Compound & Symmetry & System & Method & Average B–C bond length over 3 bonds to the defect B [angstrom] \\
\hline
4H-SiC & P6₃mc & B–vacancy complex (BSi–VC), 4H, q = 0, Cs symmetry & RPBE at r2SCAN's lattice & 1.633 \\
diamond (C) & - & B–Ge complex (BC–GeC), q = 0, C3v & RPBE at r2SCAN's lattice & 1.535 \\